Formula  Symmetry  Case  Method  Remark  Result
Ga4AlAs5  Cm  (010) surface, 8.1 Å film  GGA-PBEsol  -  CBM depth below vacuum 4.1 eV
InAlB4N6  P3m1  Ge substituting for B (site 1 of 4), 25% Ge  GGA-PBEsol  doubtful: the cell isn't fully relaxed  total spin magnetic moment of the cell 0.520 μ_B; maximum atom-resolved spin moment 0.144 μ_B
KTlCdSnTe4  I222  -  r²SCAN+SOC  -  V/N 34 A^3/atom
AuSnSb  Pbca  -  PET-OMAD-S (machine-learned potential)  -  E_f -0.1 eV/atom
SbAlO3  R3m  -  HSE  -  bulk modulus K 112 GPa
InGaAl2B2Sb6  P1  -  BEEF-vdW  doubtful: it includes the strain energy of another functional's geometry  E_f 0.2 eV/atom
MnAl5  P6322  -  HSE  -  calculated band gap 0.0 eV
NbCrTe5 (001)  P21/m  film thickness 20.1 Å  HISS  -  average DOS within approximately ±0.2 eV of the Fermi level 0.146 states/eV per atom; near-E_F spin polarization 10.37 %; maximum atom-resolved spin moment 3.343 μ_B
Co3Ni5Ge8  Pm  -  HSE12  -  average DOS within approximately ±0.4 eV of the Fermi level 0.196 states/eV per atom
CsNa2H3  Immm  -  GGA-PBEsol  -  E_f -0.2 eV/atom
CoPdSi  P4/nmm  -  GGA-PBEsol  -  V/N 12 A^3/atom
Be3ZnTe4  P-43m  -  B1WC  -  calculated band gap 2.7 eV
AuPO4 (gold(III) phosphate)  C2/c  -  DD-r²SCANH  -  calculated band gap 4.4 eV
TaMo3C2N2 (11-20)  P-6m2  film thickness 5.8 Å  optB88-vdW  -  work function Φ 4.3 eV
ZrNbSn  I4/mmm  -  r²SCAN+D3(BJ)-ATM  -  E_f -0.5 eV/atom
Co2PtNi3Al6  -  film, in (100) orientation,, ~12 Å slab cut parallel to {102} of the tetragonal parent structure, with Ir occupying the outermost Co sites  HSE  -  calculated band gap 0.0 eV